Simulation summary

crystal	system	method	remark	result
bare W(110)	tetrakis(dimethylamido)hafnium adsorbed on a full inhibitor layer of 1,3-diisopropylimidazol-2-ylidene (bound by IiPr → C9H15N2* + ½ H2; 1.3 per nm²), less one molecule per cell,, 1.48 nm² cell	transition-state theory on r2SCAN+rVV10	not checked against measurements; with estimated vibrations	activation energy of non-dissociative desorption at 250 °C (Arrhenius) 2.97 eV; log10 of the frequency factor for molecular desorption in s⁻¹ at 250 °C 23.7; log10 of the molecular desorption rate constant in s⁻¹ at 150 °C -11.7; log10 of the molecular desorption rate constant in s⁻¹ at 250 °C -4.9; log10 of the molecular desorption rate constant in s⁻¹ at 350 °C -0.3
a-HfO2 slab with 6.7 surface OH per nm²	WF6 adsorbed, lateral cell area: 1.19 nm²	transition-state theory on ωB97M-V//r2SCAN+rVV10	not checked against measurements; includes a rearrangement of the surface; one patch of a glass that a learned potential made	activation energy of non-dissociative desorption at 250 °C (Arrhenius) 2.34 eV; log10 of the molecular desorption rate constant in s⁻¹ at 150 °C -10.5; log10 of the molecular desorption rate constant in s⁻¹ at 250 °C -5.2; log10 of the molecular desorption rate constant in s⁻¹ at 350 °C -1.6; log10 of the molecular desorption rate constant in s⁻¹ at 450 °C 1.0
TiN(111) with a full monolayer of O at the next-layer N lattice sites and 1/3 ML H bonded to O	MoF6 adsorbed, lateral cell area: 0.93 nm²	transition-state theory on optB88-vdW//r2SCAN+rVV10	not checked against measurements; includes a rearrangement of the surface	activation energy of non-dissociative desorption at 250 °C (Arrhenius) 1.76 eV; log10 of the molecular desorption rate constant in s⁻¹ at 150 °C -4.6; log10 of the molecular desorption rate constant in s⁻¹ at 250 °C -0.5; log10 of the molecular desorption rate constant in s⁻¹ at 350 °C 2.2; log10 of the molecular desorption rate constant in s⁻¹ at 450 °C 4.1
F-terminated amorphous Al2O3 (7.2 F nm⁻²)	HfCl4 adsorbed, lateral cell area: 1.11 nm²	transition-state theory on optB88-vdW//r2SCAN+rVV10	not checked against measurements; includes a rearrangement of the surface; one patch of a glass that a learned potential made; the slab has a lower form	activation energy of non-dissociative desorption at 250 °C (Arrhenius) 1.30 eV; log10 of the molecular desorption rate constant in s⁻¹ at 150 °C 2.4; log10 of the molecular desorption rate constant in s⁻¹ at 250 °C 5.4; log10 of the molecular desorption rate constant in s⁻¹ at 350 °C 7.4; log10 of the molecular desorption rate constant in s⁻¹ at 450 °C 8.8
a-TiO2 slab with 4.1 surface OH per nm²	bis(acetylacetonato)dioxomolybdenum adsorbed, lateral cell area: 1.46 nm²	transition-state theory on rev-vdW-DF2//r2SCAN+rVV10	not checked against measurements; a lower, reacted state exists; one patch of a glass that a learned potential made	activation energy of non-dissociative desorption at 250 °C (Arrhenius) 1.42 eV; log10 of the molecular desorption rate constant in s⁻¹ at 150 °C 3.7; log10 of the molecular desorption rate constant in s⁻¹ at 250 °C 6.9; log10 of the molecular desorption rate constant in s⁻¹ at 350 °C 9.1; log10 of the molecular desorption rate constant in s⁻¹ at 450 °C 10.6
methylated amorphous SiO2 with 2.8 Si-CH3/nm² and 1.4 OH/nm² (model of SiOCH)	tricarbonyl(1,3-cyclohexadiene)ruthenium adsorbed on a full inhibitor layer of butylphosphonic acid (bound by BuPO3H2 + OH* → PC4H10O3* + H2O; 0.7 per nm²), lateral cell area: 1.45 nm²	transition-state theory on HSE06-D3(BJ)//r2SCAN+rVV10	not checked against measurements; one patch of a glass that a learned potential made; the slab may have a lower form; with estimated vibrations	activation energy of non-dissociative desorption at 250 °C (Arrhenius) 0.63 eV; log10 of the molecular desorption rate constant in s⁻¹ at 150 °C 10.5; log10 of the molecular desorption rate constant in s⁻¹ at 250 °C 12.0; log10 of the molecular desorption rate constant in s⁻¹ at 350 °C 12.9
pristine Mo(110)	Mo(CO)6 adsorbed on a full inhibitor layer of 1,2,4-triazole (bound by triazole → C2H3N3*; 2.6 per nm²), lateral cell area: 1.54 nm²	transition-state theory on r2SCAN+rVV10	not checked against measurements; with estimated vibrations	activation energy of non-dissociative desorption at 250 °C (Arrhenius) 0.52 eV; log10 of the frequency factor for molecular desorption in s⁻¹ at 250 °C 16.4; log10 of the molecular desorption rate constant in s⁻¹ at 150 °C 10.2; log10 of the molecular desorption rate constant in s⁻¹ at 250 °C 11.4; log10 of the molecular desorption rate constant in s⁻¹ at 350 °C 12.2
amorphous Si3N4 with surface densities of 4.3 NH2 and 4.3 NH per nm²	MoCl5 adsorbed on a full inhibitor layer of pinacolborane (bound by HBpin + H* → BC6H12O2* + H2; 1.7 per nm²), less one molecule per cell,, lateral cell area: 1.16 nm²	transition-state theory on HSE06-D3(BJ)//r2SCAN+rVV10	not checked against measurements; one patch of a glass that a learned potential made; the slab has a lower form; with estimated vibrations	activation energy of non-dissociative desorption at 400 °C (Arrhenius) 1.60 eV; log10 of the molecular desorption rate constant in s⁻¹ at 250 °C 4.3; log10 of the molecular desorption rate constant in s⁻¹ at 400 °C 7.7; log10 of the molecular desorption rate constant in s⁻¹ at 550 °C 9.9
amorphous MoO3 with 4.1 OH/nm² (model of the native oxide on Mo)	butanal adsorbed, lateral cell area: 1.46 nm²	transition-state theory on HSE06-D3(BJ)//r2SCAN+rVV10	not checked against measurements; one patch of a glass that a learned potential made	activation energy of non-dissociative desorption at 250 °C (Arrhenius) 0.80 eV; log10 of the molecular desorption rate constant in s⁻¹ at 150 °C 8.0; log10 of the molecular desorption rate constant in s⁻¹ at 250 °C 9.8; log10 of the molecular desorption rate constant in s⁻¹ at 350 °C 11.0; log10 of the molecular desorption rate constant in s⁻¹ at 450 °C 11.9
hydroxylated ZrO2(-111) in the monoclinic phase, with 4.5 bridging OH/nm²	pyridine adsorbed, lateral cell area: 1.33 nm²	transition-state theory on optB88-vdW//r2SCAN+rVV10	not checked against measurements; includes a rearrangement of the surface	activation energy of non-dissociative desorption at 250 °C (Arrhenius) 1.12 eV; log10 of the molecular desorption rate constant in s⁻¹ at 150 °C 3.6; log10 of the molecular desorption rate constant in s⁻¹ at 250 °C 6.2; log10 of the molecular desorption rate constant in s⁻¹ at 350 °C 7.9; log10 of the molecular desorption rate constant in s⁻¹ at 450 °C 9.1
pristine Ru(0001)	tricarbonyl(trimethylenemethane)ruthenium adsorbed on a full inhibitor layer of 2,2,6,6-tetramethyl-3,5-heptanedione (enol) (bound by Hthd → C11H19O2* + ½ H2; 1.9 per nm²), lateral cell area: 1.57 nm²	transition-state theory on optB88-vdW//r2SCAN+rVV10	not checked against measurements; the adsorbed precursor has a lower state, perhaps behind a barrier; with estimated vibrations	activation energy of non-dissociative desorption at 250 °C (Arrhenius) 0.62 eV; log10 of the molecular desorption rate constant in s⁻¹ at 150 °C 10.1; log10 of the molecular desorption rate constant in s⁻¹ at 250 °C 11.6; log10 of the molecular desorption rate constant in s⁻¹ at 350 °C 12.5
bare Cu(111)	methoxo(methyl)bis(methylcyclopentadienyl)hafnium adsorbed on a full inhibitor layer of 3-hexyne (bound by hexyne → C6H9* + ½ H2; 2.7 per nm²), less one molecule per cell,, 1.48 nm² cell	transition-state theory on rev-vdW-DF2//r2SCAN+rVV10	not checked against measurements; with estimated vibrations	activation energy of non-dissociative desorption at 250 °C (Arrhenius) 0.73 eV; log10 of the molecular desorption rate constant in s⁻¹ at 150 °C 10.1; log10 of the molecular desorption rate constant in s⁻¹ at 250 °C 11.8; log10 of the molecular desorption rate constant in s⁻¹ at 350 °C 12.9
pristine Pt(111)	bis(tert-butylimido)bis(dimethylamido)molybdenum adsorbed, lateral cell area: 1.07 nm²	transition-state theory on rev-vdW-DF2//r2SCAN+rVV10	this method missed its lab check on desorption; its electronic state is in doubt	activation energy of non-dissociative desorption at 250 °C (Arrhenius) 2.88 eV; log10 of the molecular desorption rate constant in s⁻¹ at 150 °C -10.0; log10 of the molecular desorption rate constant in s⁻¹ at 250 °C -3.5; log10 of the molecular desorption rate constant in s⁻¹ at 350 °C 1.0; log10 of the molecular desorption rate constant in s⁻¹ at 450 °C 4.2
pristine Co(0001)	MoF6 adsorbed, lateral cell area: 0.84 nm²	transition-state theory on r2SCAN+rVV10	-	activation energy of non-dissociative desorption at 250 °C (Arrhenius) 1.74 eV; log10 of the frequency factor for molecular desorption in s⁻¹ at 250 °C 15.7; log10 of the molecular desorption rate constant in s⁻¹ at 150 °C -5.1; log10 of the molecular desorption rate constant in s⁻¹ at 250 °C -1.1; log10 of the molecular desorption rate constant in s⁻¹ at 350 °C 1.6; log10 of the molecular desorption rate constant in s⁻¹ at 450 °C 3.5
Cu2O(100) model of the Cu native oxide, with 5.6 bridging OH sites per nm²	MoCl5 adsorbed on a full inhibitor layer of bis(dimethylamino)dimethylsilane (bound by SiMe2(NMe2)2 + H* → SiC4H12N* + C2H7N; 1.4 per nm²), lateral cell area: 1.43 nm²	transition-state theory on optB88-vdW//r2SCAN+rVV10	not checked against measurements; with estimated vibrations	activation energy of non-dissociative desorption at 400 °C (Arrhenius) 1.78 eV; log10 of the molecular desorption rate constant in s⁻¹ at 250 °C -0.3; log10 of the molecular desorption rate constant in s⁻¹ at 400 °C 3.6; log10 of the molecular desorption rate constant in s⁻¹ at 550 °C 6.0